* LiBi4Nb3O14 (C2/c, No. 15): GW (G0W0@r2SCAN) computed widest gap in the density of states around E_F 4.265 eV, computed HOMO-LUMO gap 4.265 eV; vs expt.: band gap = 3.0 eV
* CaHfIrGa (F-43m, No. 216): vdW-DF (remark: doubtful) effective mass of electrons 0.78 m_0
* AuCr4GaS8 (F-43m, No. 216), Cd substituting for Au (Cd_{Au}), 1/4 substitution: PBEsol+DMFT (remark: not the ground state) largest local d moment surviving at long times in the paramagnet 3.040 μ_B, instantaneous d-shell moment (maximum over sites) 3.278 μ_B
* Co2VGe2 (I4/mmm): optB86b-vdW net magnetization 0.38 Bohr magnetons per atom
* Ca6Mg2O (Fm-3m, No. 225), P substituting for O (P_{O}), 1/4 substitution: HSE06 near-Fermi-level density of states (DOS, window half-width ≈ 0.4 eV) 0.602 states/eV per atom
* SrSn2Te3 (Pmc2_1, No. 26), neutral Te antisite on the Sn site (Te_{Sn}) (6-fold site), 24-atom supercell: B3LYP (remark: doubtful: the moment doesn't fit the electron count, so bands are partly filled on this k-mesh) computed widest gap in the density of states around E_F 0.572 eV, computed HOMO-LUMO gap 0.000 eV, total spin moment m_s of the cell 1 μ_B, largest single-site spin moment (m_max) 0.412 μ_B
* Ba3Se2Po (P-3m1, No. 164), neutral H in an interstitial position (H_{i}), 24-atom supercell: DD-RSH-CAM (remark: doubtful: differences from other cells or methods may come from unequal k-meshes, smearings or other settings) largest single-site spin moment (m_max) 0.118 μ_B
* rhombohedral scandium fluoride (R-3c, No. 167), neutral Sc vacancy (V_{Sc}), F-rich case, periodic cell with 32 atoms: MS1 (remark: doubtful: it includes the strain energy of another functional's geometry) defect formation energy 3.21 eV